{"compound": "wurtzite-phase AlN(0001) layer between two tungsten (110) contacts held at the same potential", "system": "8 cation planes thick, bcc W strained to fit the film, abrupt single-domain model, polarized from bottom to top, with one N vacancy in the layer of cation plane 5 from the bottom, one per 42 Å², neutral cell, planes counted from the interface that the polarization points away from", "method": "r2SCAN+rVV10", "remark": "not checked against measurements", "polar cation–anion off-centring along the film normal in cation layer 8 [Å]": 0.69}